DFT results

Task: estimate the HSE06 hybrid DFT result for TaCu$_{2}$Al in P4mm (remark: doubtful: it includes the strain energy of another functional's geometry).
Answer: energy of formation -0.13 eV/atom

Task: estimate the MACE-MPA-0 (machine-learned potential) result for vanadium digermanide (VGe$_{2}$) in P6$_{2}$22.
Answer: energy of formation -0.16 eV/atom

Task: estimate the DFT (PBEsol) result for KAlS$_{3}$ in Cmc2$_{1}$.
Answer: energy of formation -0.77 eV/atom

Q: What does r2SCAN meta-GGA give for Sr2ZnO2I2 in C2/m?
A: The energy of formation is -2.27 eV/atom.

Q: What does TM give for TiGa$_{2}$Al$_{3}$ in P$\bar{4}$m2?
A: The energy of formation is -0.24 eV/atom.

Task: estimate the DFT-LDA result for Sr$_{8}$RuPt$_{3}$ in Pm$\bar{3}$m (remark: doubtful: it includes the strain energy of another functional's geometry).
Answer: energy of formation -0.35 eV/atom

Task: estimate the r2SCAN+SOC result for Y4SnN2S in P-6m2.
Answer: energy of formation -1.72 eV/atom

Q: What does DFT (PBEsol) give for Sr8Co3Ru in Pm-3m?
A: The energy of formation is 0.57 eV/atom.

Q: What does HSE06 hybrid DFT give for LaScN₂ in Cmmm, No. 65?
A: The energy of formation is -1.47 eV/atom.

Task: estimate the DFT (PBEsol) result for Ca$_{9}$Te$_{2}$Se in C2/m.
Answer: energy of formation -0.77 eV/atom

Q: What does WC give for ordered ZnS$_{0.4}$Te$_{0.6}$ in I$\bar{4}$m2?
A: The energy of formation is -0.48 eV/atom.

Q: What does SevenNet-l3i5 (machine-learned potential) give for CsRbHOI in Cm?
A: The energy of formation is -1.41 eV/atom.

Task: estimate the rVV10 result for ordered Sn$_{2}$Se$_{0.5}$S$_{2.5}$ in Pm.
Answer: energy of formation -0.48 eV/atom

Q: What does rVV10 give for BiIn$_{2}$LaTe$_{6}$ in Cm?
A: The energy of formation is -0.50 eV/atom.

Task: estimate the r2SCAN meta-GGA result for Mg$_{2}$LaPt$_{2}$ in I4/mmm.
Answer: energy of formation -0.97 eV/atom

Task: estimate the r2SCAN meta-GGA result for YZrAg$_{4}$ in Cmmm.
Answer: energy of formation -0.17 eV/atom

Task: estimate the r2SCAN meta-GGA result for Cs$_{2}$InScS$_{4}$ in P$\bar{3}$m1.
Answer: energy of formation -1.55 eV/atom

Q: What does DFT (PBEsol) give for AlGa$_{2}$Ge in P4/mmm?
A: The energy of formation is 0.08 eV/atom.

Task: estimate the DFT-LDA result for ordered HgSe$_{0.75}$Te$_{0.25}$ in R$\bar{3}$m (remark: doubtful: it includes the strain energy of another functional's geometry).
Answer: energy of formation -0.09 eV/atom

Q: What does PET-OMAD-S (machine-learned potential) give for SrAgSi$_{3}$ in I4mm?
A: The energy of formation is -0.27 eV/atom.

Q: What does r2SCAN meta-GGA give for Ba2Ca2SbTe2Cl in I4/mmm?
A: The energy of formation is -1.87 eV/atom.

Task: estimate the DFT (PBEsol) result for AlB$_{3}$P$_{2}$Bi$_{2}$ in Cmm2.
Answer: energy of formation 0.38 eV/atom

Q: What does r2SCAN+D3(BJ) give for K₂AsBr₅ in C2, No. 5 (remark: doubtful: it includes the strain energy of another functional's geometry)?
A: The energy of formation is -1.36 eV/atom.

Task: estimate the r2SCAN meta-GGA result for LiBeAs in P6$_{3}$mc.
Answer: energy of formation -0.57 eV/atom

Task: estimate the r2SCAN meta-GGA result for LiSr2CuO4 in P4/mmm.
Answer: energy of formation -2.15 eV/atom

Q: What does DFT (PBEsol) give for BaCu$_{2}$O$_{2}$ in I4$_{1}$/amd?
A: The energy of formation is -1.37 eV/atom.

Q: What does r2SCAN+D3(BJ) give for ordered Sc$_{0.4}$In$_{0.2}$Al$_{0.4}$N in R3m?
A: The energy of formation is -1.40 eV/atom.

Q: What does HSE06 hybrid DFT give for Gd2B in R-3m?
A: The energy of formation is 0.07 eV/atom.

Q: What does DFT (PBEsol) give for Au$_{2}$ZnGa$_{2}$ in P$\bar{3}$m1?
A: The energy of formation is -0.19 eV/atom.

Task: estimate the r2SCAN+SOC result for Li$_{4}$CuNCl$_{2}$ in Immm.
Answer: energy of formation -1.19 eV/atom

Task: estimate the HSE06 hybrid DFT result for SrCaPb2TeSe2S in Pm.
Answer: energy of formation -1.33 eV/atom

Task: estimate the PET-MAD-S 1.6 (machine-learned potential) result for HfPb in Cmcm.
Answer: energy of formation 0.08 eV/atom